Zr15MnSi16 [C2] was studied in DFT (LDA), where its magnetic moment per atom equals 0.09 μB/atom.
Within DFT-r2SCAN, a neutral vacancy on the N sublattice in Zr8ON2 [C2/m] is found to have a total magnetic moment difference (cell with one vacancy minus perfect cell) of 0.00 μB.
Ag16Hg8CrSn7Se32 [Cm] was studied in r²SCAN+rVV10, where its density equals 6.40 g/cm³, its decomposition energy (negative if stable) equals 34 meV/atom, its cohesion energy equals 2.93 eV/atom and its DOS(EF) equals 0.00 per eV per atom.
K2U3Te4O18 [P-1] was studied in DFT-HSE06, where its calculated Eg^dir equals 3.89 eV, its calculated band gap with SOC equals 3.54 eV, its density equals 5.96 g/cm³ and its decomposition energy (negative if stable) equals -4 meV/atom.
Within DFT-r2SCAN, the (10-12) surface of CaAg2S2 [P-3m1] is found to have an E_surf of 0.50 J m-2.
HfTa5C6 [C2/m] was studied in DFT-r2SCAN, where its E_f equals -0.77 eV/atom.
Within r²SCAN+U, LaCrTeO6 [P-31c] is found to have a calculated Eg^dir of 3.32 eV and a calculated band gap with SOC of 3.23 eV.
Within the study of adsorption in HSE06 (starting from r²SCAN's structures), the (10-10) face of 312 MAX phase Ti3GeC2 is found to have an E_ads of OH (HSE06) of -1.10 eV, an energy of chlorine adsorption with the Heyd–Scuseria–Ernzerhof (HSE06) functional of -1.68 eV and a HSE06-calculated ΔE_Cl* − ΔE_OH* of -0.581 eV.